Simulation summary

formula & space group & system & functional & remark & result \\
\hline
indium monophosphide (InP) & - & complex formed by interstitial H and N replacing P, charge 0, C3v symmetry, local vibrational mode: the highest of 4, mainly a stretch of N-H & DFT (r2SCAN) & - & ν$_{anh}$(0→1) of the uncoupled mode 2769 cm-1; ν$_{anh}$(0→2) 5205 cm-1; ν$_{anh}$(0→1) with D replacing H 2083 cm-1; hydrogen-to-deuterium ratio of anharmonic vibrational wavenumbers 1.330; anharmonic frequency shift relative to the harmonic value -9.3 % \\
indium zinc oxide (amorphous, 5 In per 1 Zn) & - & O atom (bonded to 3 In; to 4 In without the defect; 2.84 Å from the defect) at an O vacancy holding one H (charge +1; as H on metal; the missing O was bonded to 2 In and 1 Zn; nearest metals Zn at 1.9 Å, In at 2.2 Å, In at 2.6 Å, Zn at 2.7 Å and In at 3.3 Å) & DFT (r2SCAN) & such values missed their lab check; a learned potential made the glass; includes a lasting rearrangement of the glass & electric quadrupole coupling constant C_Q of the O-17 nucleus 3.31 MHz; η$_{Q}$ 0.58 \\
one additional N atom incorporated in an amorphous Ta$_{50}$C$_{25}$N$_{25}$ matrix & - & single cell, most stable site, neighbours Ta 2.00, 2.11, 2.24, 2.35, 2.37 Å, no ZPE & PBEsol on rescaled r²SCAN geometries & not checked against measurements; a most stable site has a host atom moved to another place, and a lower one may have been missed; a learned potential made the glass & solution energy E$_{sol}$ at the lowest-energy site (per atom, referenced to N$_{2}$ gas) -1.85 eV \\
Mo & Im-3m & randomly placed Zr atoms on Mo sites, 6.0 per 100 lattice sites & DFT-PBEsol & - & density 10.3 g/cm³; ΔV/V$_{0}$ vs. the defect-free crystal with equal site count (uncertainty ≥ 0.5 percentage points) 1.8 % \\
hydrogen interstitial close to the amorphous La$_{2}$O$_{3}$/amorphous HfO$_{2}$ interface & - & amorphous HfO$_{2}$ layer, 2.6 Å away from interface 1, bonded to 1 oxygen when the charge is +1, and to 1 hafnium and 2 lanthanum when it is -1 & HISS & one site in one model; not converged with the cell's size; its depth differs with its charge; the same calculation in HSE06 missed its lab check & trap energy E$_{T}$ − E$_{V}$ for the +1/-1 transition, with respect to the a-La$_{2}$O$_{3}$ valence band 3.35 eV \\
α-cristobalite SiO2(101) with 4.9 single silanols per nm² & - & band of the bend of OH bonded to B (mixed with the symmetric B-O stretch of OH bonded to B; the 3rd highest in wavenumber of 3 such; one mode per cell) at the reacting site before the step B-O-H* + Hf(NMe2)4 → B-O-Hf(NMe2)3* + HNMe2 (earlier: BCl3 binds at O-H and loses Cl as HCl, then H2O replaces the grafted group's Cl with OH, releasing HCl (twice)), 1.6 nm² cell & DFT-PBEsol & not checked against measurements & I$_{IR}$ per cell (E ⊥ surface) 39 km/mol \\
the product complex of the gas-phase ligand exchange In(CH3)3 + Al(N(CH3)2)3 → In(N(CH3)2)(CH3)2 + Al(N(CH3)2)2(CH3) & - & singlet & ωB97M-V//ωB97X-D3(BJ) & not checked against measurements & H − H(separated reactants) at 298 K -181.2 kJ/mol \\
hydroxylated (-111) surface of monoclinic HfO$_{2}$ with 2.3 terminal and 2.3 bridging OH groups per nm² & - & Ta atom (in C16H40N4Ta; bonded to 4 N, and to O of the surface) of reacted Ta(NtBu)(NEt2)3 (turned into C16H40N4Ta (with H from the slab, on O)), 0.57 nm⁻² coverage & PBEsol ΔSCF on r²SCAN+rVV10 geometries & not checked against measurements; other products may be lower; less sure for a transition metal in a compound & core-level Ta 4f7/2 binding-energy shift (relative to Ta bonded to 4 N in gaseous Ta(NtBu)(NEt2)3) 0.37 eV \\
AlN(10-10), with one NH2 on each top Al and one H on each top N & - & reaction N-AlMe(OiPr)* + N2H4 → N-Al(OiPr)(NHNH2)* + CH4 (co-reactant's ligand exchange; following N-H* + AlMe2(OiPr) → N-AlMe(OiPr)* + CH4; the grafted Al is bonded to one N and one NH2 of the surface), 0.93 nm² cell & rev-vdW-DF2//r²SCAN+rVV10 & not checked against measurements & adsorption energy before reaction, E(adsorbed) − E(separated) -0.52 eV; energy of the separated products relative to the separated reactants -0.57 eV; reaction energy at the most stable site found, from separated reactants to separated products -1.11 eV; E(adsorbed products) − E(separated reactants), before desorption -0.78 eV; E$_{des}$ (product) 0.21 eV \\
magnesium monoxide (MgO) & - & complex formed by Ti replacing Mg and Li replacing Mg, charge 0, spin 1/2, about Cs symmetry, nucleus: Mg with 6 O at 2.07 to 2.13 Å, 2.96 Å from the atom with the most spin, mean of 2 alike & DD-PBE0 on HSE06 geometries & the isotropic part lacks core polarization & isotropic hyperfine constant a(²⁵Mg) -0.38 MHz; ²⁵Mg axial hyperfine parameter b (A∥ = a + 2b) -0.16 MHz \\
boron nitride (BN) & #216 & complex formed by Mg replacing B and C replacing B, charge -1, spin 1/2, about C1 symmetry, nucleus: B with 4 N at 1.54 to 1.59 Å, 2.55 Å from the atom with the most spin & hybrid DFT (HSE06) & this charge is never the stable one & C$_{Q}$(¹¹B) 0.30 MHz; quadrupolar asymmetry parameter η$_{Q}$ 0.58; Voronoi spin population of the atom 0.017 electrons; net s-electron spin within the atom's projector augmented-wave sphere 0.002 electrons; integrated p spin density inside the atomic PAW sphere 0.009 electrons \\
intact O$_{2}$ molecule in the interstitial space of amorphous In–Ga–Zn oxide (In/Ga/Zn = 1/1/2) & - & relative to O$_{2}$ gas with E$_{F}$ at the conduction band minimum, for a void-adjacent site whose q = 0 configuration is triplet O$_{2}$ with neither O metal-bound & DFT (r2SCAN) & a learned potential made the glass; not checked against measurements, and a related check on crystals missed; without dispersion; one site in one model; includes a lasting rearrangement of the glass & formation energy at charge -2 -0.12 eV \\